Calculated properties

| Compound | Space group | System | Method | Remark | Result |
|---|---|---|---|---|---|
| wurtzite AlN with Ca on 8.33% of the cation sites and Si on 8.33% of the cation sites | - | (0001) film at -3% biaxial strain, one quasi-random Al40Ca4Si4N48 cell, uniform polarization reversal through the layered hexagonal structure | HSE06 on r2SCAN+rVV10 geometries | not checked against measurements | switching barrier 686.3 meV per formula unit |
| clean Si(001)-2×1, with its top two layers of Ge | - | reaction SiH2Cl2(g) → SiH2Cl* + Cl* (dissociative adsorption; the two halves go to facing atoms of two dimer rows) at whichever two nearby dimer atoms give the lowest path (bare Ge and bare Ge), 2.36 nm² cell | r2SCAN+rVV10 | - | zero-point correction to the adsorption energy before reaction 0.01 eV; zero-point correction to the reaction energy (from the separated reactants to the product) 0.01 eV |
| amorphous InGaZnO_x (In/Ga/Zn molar ratio 4/1/1) | - | O atom (bonded to 2 In and 2 Zn; 2.97 Å from the defect) at an O vacancy holding one H (charge +1; as H on metal; the missing O was bonded to 3 In and 1 Zn; nearest metals In at 2.0 Å, In at 2.2 Å, Zn at 2.3 Å, In at 2.4 Å and Zn at 3.2 Å) | r2SCAN meta-GGA | not checked against measurements; a learned potential made the glass; without the cell's charged background, about 0.2 eV higher per unit of positive charge; with the core hole its sign may differ | initial-state O 1s binding-energy shift (relative to its element's mean in the defect-free film) -0.16 eV; initial-state O 1s binding-energy shift (relative to the same atom without the defect) 0.02 eV |
| cubic aluminum | Fm-3m, no. 225 | interstitial O paired with Ti substituting for Al, supercell of 108 sites, pair distance 2.04 Å, 3 shared host neighbours, O with 3 neighbouring Al | r2SCAN meta-GGA | - | shortest O-Al distance 1.83 Å |
| zinc blende AlN doped with 41.7% Y on the cation sites | - | cell and ions relaxed to zero stress, single Al28Y20N48 SQS cell | HSE06 on r2SCAN+rVV10 geometries | not checked against measurements | highest filled level relative to the wurtzite phase's (aligned at the anions) 0.07 eV; lowest empty level relative to the wurtzite phase's (aligned at the anions) -0.26 eV |
| gaseous P(OMe)3 | - | name: trimethoxyphosphine | binary-encounter-Bethe (BEB) theory on Hartree-Fock orbitals with an ωB97M-V threshold | not checked against measurements | total electron-impact ionization cross section at 70 eV 15.1 Å²; total electron-impact ionization cross section at 100 eV 15.1 Å²; total electron-impact ionization cross section at 200 eV 12.5 Å²; total electron-impact ionization cross section at 500 eV 7.56 Å²; total electron-impact ionization cross section at 1000 eV 4.64 Å² |
| gas-phase reaction Ag(EtCp) → Ag + EtCp | - | - | a collision-limit estimate on ωB97M(2)//PBE0-D3(BJ) | not checked against measurements | log10 of an upper bound on the high-pressure rate constant in s⁻¹ (200 °C) 0.4; log10 of an upper bound on the high-pressure rate constant in s⁻¹ (300 °C) 3.2; log10 of an upper bound on the high-pressure rate constant in s⁻¹ (400 °C) 5.2 |
| gas-phase reaction HfCl4 + Si(NH2)4 → Hf(NHSi(NH2)3)Cl3 + HCl | - | second reactant: a molecular model of an amino group; surface modeled: silicon nitride | ωB97M-V//ωB97X-D3(BJ) | not checked against measurements; the saddle lies below the separated products; another of the model's groups binds in the highest saddle, which may lie too low | activation enthalpy at 298 K (from separated reactants, singlet path) -17.9 kJ/mol |
| OH/NH-terminated β-Si3N4(0001) (6.0 OH/nm², 6.0 NH/nm²) | - | etch step (*N)2(*NH)SiF + HF(g) + NH3(g) → (*N)(*NH)SiF2 + *NH + NH3(g) (HF breaking the Si-N back bond (to *N), with NH3 as the proton's relay), computational cell spanning 1.50 nm² in the surface plane | rev-vdW-DF2//r2SCAN+rVV10 | not checked against measurements; the surface is metastable, as it has a lower form | co-adsorption energy of both molecules before reaction (negative if bound) -1.33 eV; reaction energy (from the separated reactants to the separated products) 0.09 eV; reaction energy (from the separated reactants to the separated products, at the best site found) -0.14 eV; reaction energy (from the separated reactants to the adsorbed products, before desorption) -0.35 eV |
| oxygen vacancy defect in an amorphous SiO2 capacitor with top and bottom TaN(001) electrodes and 4.0 more oxygen atoms per nm² | - | in a-SiO2, 5.9 Å from the outermost atomic plane of the electrode at interface 1, coordinated by 2 Si, 8.0×10¹³ cm⁻² | r2SCAN meta-GGA | one site in one model; in the electrode's N vacancy, the O ends in a void beside the site; not checked against measurements | scavenging energy to move this site's O into the electrode (negative if favourable) (between the electrode's inner atoms) 4.35 eV; scavenging energy to move this site's O into the electrode (negative if favourable) (in a vacancy of N that the electrode already has) 4.24 eV |
| InGaZnO4 (R3m) with Tl on 25% of the Ga sites (3.1×10²¹ cm⁻³) | - | crystal with Ga and Zn in separate layers, periodic array of neutral dopants, at the undoped r2SCAN lattice, no spin-orbit coupling | TASK on r2SCAN geometries | not checked against measurements | shift of the valence band edge on doping (aligned at the host's cores) 0.033 eV; spectral weight kept by the valence band edge 94 %; share of the valence band edge on Tl 0.3 %; shift of the conduction band edge on doping (aligned at the host's cores) -0.517 eV; spectral weight kept by the conduction band edge 91 %; share of the conduction band edge on Tl 20 % |
| dissociation of adsorbed CH3CH2C(O)CHCCHC into adsorbed CH3CHC(O)CHCCHC and H on Ru(0001) | - | - | RPBE//rev-vdW-DF2 | not checked against measurements | reaction energy (each species adsorbed separately) 0.02 eV |
| addition WO2Cl2(g) + HI(g) → WO(OH)Cl2I(g) | - | - | transition-state theory with Eckart tunneling on CCSD(T)//ωB97X-D3(BJ) | not checked against measurements; part of the path wasn't followed, so the barrier may be higher; may be far slower at low pressure; its basis overbinds saddles with such heavy atoms, so the barrier is probably too low | log10 of the rate constant in cm³ molecule⁻¹ s⁻¹ (100 °C, high-pressure limit) -20.0; log10 of the rate constant in cm³ molecule⁻¹ s⁻¹ (200 °C, high-pressure limit) -18.7; log10 of the rate constant in cm³ molecule⁻¹ s⁻¹ (300 °C, high-pressure limit) -17.8; log10 of the rate constant in cm³ molecule⁻¹ s⁻¹ (400 °C, high-pressure limit) -17.2 |
| monoclinic ZrO2, space group P21/c, doped with strontium (9.38% of cation sites) and containing 4.69% compensating oxygen vacancies | - | cell and ions relaxed to zero stress, single Zr29Sr3O61 SQS cell | HSE06 hybrid DFT | not checked against measurements | shortest edge of the pseudocubic cell 5.200 Å; middle edge of the pseudocubic cell 5.214 Å; longest edge of the pseudocubic cell 5.360 Å |
| amorphous In-Ga-Zn oxide (In:Ga:Zn = 1:3:2) | - | In atom (bonded to 5 O and 1 H; to 5 O without the defect; 1.83 Å from the defect) at interstitial H (charge -1; as H on metal; nearest metals Zn at 1.8 Å, In at 1.8 Å, Ga at 2.6 Å, Zn at 2.9 Å and Zn at 3.0 Å) | r2SCAN meta-GGA | not checked against measurements; a learned potential made the glass; usually not the lowest form at this charge; without the cell's charged background, about 0.2 eV higher per unit of positive charge; with the core hole its sign may differ | initial-state In 1s binding-energy shift (relative to its element's mean in the defect-free film) -0.40 eV; initial-state In 1s binding-energy shift (relative to the same atom without the defect) -0.32 eV |
| one Cl atom replacing one O atom in a-InGaZnO4 at a reduced density of 5.53 g/cm³ | - | charge -1, as a chloride ion, with two electrons trapped near it, with Cl bonded to Zn at 2.35 Å, In at 2.57 Å, Zn at 2.76 Å, In at 2.93 Å | r2SCAN meta-GGA | a learned potential made the glass; in a larger cell the conduction band may take its electrons | highest harmonic wavenumber of the defect's atoms, with the host held 256 cm-1; Bader charge of that Cl -0.69 e |
| O vacancy next to 2 N incorporated in place of 2 O near the interface of an amorphous SiO2 film on amorphous InGaZnO4 in model 2 | - | at a depth of 1.3 Å in amorphous InGaZnO4 from interface 2 | HISS | one site in one model; a nearby site is lower; a lower state of another sort isn't counted; the defect moves or rebonds away from this site; includes a wider rearrangement of the stack; an unsure charge correction; the same calculation in HSE06 missed its lab check | transition level above valence band of amorphous InGaZnO4 (+4/+3) 1.18 eV; transition level above valence band of amorphous InGaZnO4 (+3/0) 1.99 eV |
| stack of fcc copper (111) topped by CaSi2 (11-20) in its R-3m phase | - | bottom-up sequence, lattice matching 12:1 (surface cells), largest strain 1.4%, in-plane rotation of close-packed rows 1° per successive crystal | r2SCAN meta-GGA | this method missed its lab check; an idealized interface | work of adhesion (between the lower Cu and the upper CaSi2) 1.88 J/m² |
| amorphous In-Zn-O with In:Zn = 2:1 | - | Zn atom (bonded to 5 O; 3.29 Å from the defect) at an O vacancy holding one H (charge +1; as H on metal; the missing O was bonded to 2 In and 2 Zn; nearest metals In at 2.1 Å, Zn at 2.2 Å, Zn at 2.6 Å, In at 2.6 Å and Zn at 3.3 Å) | r2SCAN meta-GGA | not checked against measurements; a learned potential made the glass; without the cell's charged background, about 0.2 eV higher per unit of positive charge; with the core hole its sign may differ | initial-state Zn 1s binding-energy shift (relative to its element's mean in the defect-free film) -0.41 eV; initial-state Zn 1s binding-energy shift (relative to the same atom without the defect) 0.06 eV |
| gas-phase reaction Ru(allyl)2(CO)2 + H2 → Ru(allyl)H(CO)2 + propene | - | - | PBE0-D3(BJ) | not checked against measurements | reaction enthalpy at 298 K 24.7 kJ/mol; reaction entropy at 298 K and 1 bar 80 J/(mol K) |
| rhombohedral Na2Li5Sn4 | R-3m, no. 166 | r²SCAN geometry | HSE06 hybrid DFT | - | ballistic conductance per area (across the (0001) plane) 0.0470 ×10¹⁵ S/m²; ballistic conductance per area (across the (10-10) plane) 0.256 ×10¹⁵ S/m²; ballistic conductance per area (across the (11-20) plane) 0.257 ×10¹⁵ S/m²; ballistic conductance per area (across the (10-11) plane) 0.256 ×10¹⁵ S/m² |
| fivefold-coordinated site on GaF3(01-12) | - | ligand transfer F* + TiCl4 → Cl* + TiFCl3, which hands Cl to a top Ga atom (originally bonded to 5 F), simulation cell with a 2.01 nm² cross-section parallel to the surface | r2SCAN+rVV10 | the ligand ends on another atom | Cl-Ga distance in the product between the atoms that were meant to bond 3.87 Å |
| α-cristobalite SiO2(101) surface with a single-silanol density of 4.9 nm⁻² | - | reaction O-GaMe2* + H2O + H2O → O-GaMe(OH)* + CH4 + H2O (co-reactant's ligand exchange; following O-H* + GaMe3 → O-GaMe2* + CH4; the grafted Ga is bonded to one O and one OH of the surface), cell cross-section 1.63 nm² parallel to the surface | r2SCAN+rVV10 | - | lower bound on the transition state's imaginary frequency 995 cm-1 |
| the gas-phase dissociative ionization e⁻ + Si(OH)3(OEt) → Si(OH)2(OEt)⁺ + OH + 2 e⁻ | - | - | CCSD(T)//ωB97X-D3(BJ) | not checked against measurements | thermochemical threshold energy at 0 K 12.28 eV |
| gas-phase dissociative ionization e⁻ + GaMe3(NH3) → GaMe2(NH3)⁺ + CH3 + 2 e⁻ | - | - | ωB97M-V//ωB97X-D3(BJ) | not checked against measurements | thermochemical threshold energy at 0 K 8.23 eV |
| wurtzite Al0.83Sc0.17N with In on 12.5% of the cation sites | - | stress-free, one quasi-random Al34Sc8In6N48 cell, lowest unconstrained path found for polarization reversal in 48 formula units | HSE06 on r2SCAN+rVV10 geometries | not checked against measurements | switching barrier 71.7 meV per formula unit |
| ferroelectric orthorhombic hafnium dioxide | - | complex of the O vacancy and the O vacancy (VO–VO), most favourable atomic arrangement for each defect charge | HSE06 hybrid DFT | not checked against measurements | relaxation volume (charge +1, Fermi level at the valence band top) -2.7 Å³; relaxation volume (charge +1, Fermi level at the conduction band bottom) -1.3 Å³ |
| ZrO2:La (Pca2₁, 6.25% cation-site substitution, 1.56% of O sites vacant for charge balance) | - | unstressed, one Zr30La2O63 special quasi-random structure, single-domain, long axis labelled 1, positive 3 along the polarization relative to the fluorite parent phase | DFT-LDA | not checked against measurements | elastic constant C11 366 GPa; elastic constant C22 361 GPa; elastic constant C33 353 GPa; elastic constant C23 128 GPa; elastic constant C13 124 GPa; elastic constant C12 152 GPa |
| hexagonal vanadium mononitride | P-6m2, no. 187 | interstitial Co (Co(i)) diffusion | r2SCAN meta-GGA | - | Bader charge of Co (in the lowest state) -0.06 e; magnetic moment of Co (in the lowest state) 0.0 μB; relaxation volume (in the lowest state) 14.6 Å³; shortest Co-N distance (in the lowest state) 1.77 Å; shortest Co-V distance (in the lowest state) 2.19 Å |
| the gas-phase ion-pair formation e⁻ + AlF3(PMe3) → AlF3⁻ + PMe3⁺ + e⁻ | - | - | ωB97M-V//ωB97X-D3(BJ) | not checked against measurements | thermochemical threshold energy at 0 K 8.44 eV |
| electron-impact ion-pair formation from gas-phase CaCl2 giving CaCl⁺ and Cl⁻ | - | - | B2GP-PLYP-D3(BJ)//ωB97X-D3(BJ) | not checked against measurements | thermochemical threshold energy at 0 K 7.34 eV |
| (10-10) surface of wurtzite ZnO with 4.5 HF per nm² adsorbed on the bare surface | - | removal of one surface atom as ZnF2(g), simulation cell with a 1.34 nm² cross-section parallel to the surface | RPBE//r2SCAN+rVV10 | not checked against measurements; a rebuilt layer, which a real surface needn't reach; an upper bound | removal energy (at the easiest site found, with any ligands taken from the surface) 2.81 eV |